Computed values

| Formula | System | Theory | Remark | ε_vert(-1→0) − EV(Si) [eV] | Reorganization energy in the final charge state, q = -1 → 0 [eV] | Mass-weighted structural difference between the equilibrium geometries in charge states 0 and -1 [amu^½ Å] |
|---|---|---|---|---|---|---|
| Si-site vacancy near SiO₂ on Si(001), model #3 | 3.3 Å from interface 2 into the Si, bonded to 4 Si atoms | hybrid DFT (HSE06) | one site in one model; one charge is only metastable; a nearby site is lower; a lower state of another sort isn't counted; includes a wider rearrangement of the stack; the defect moves or rebonds away from this site; this method missed its lab check; includes rebonding | 0.68 | 0.55 | 12.0 |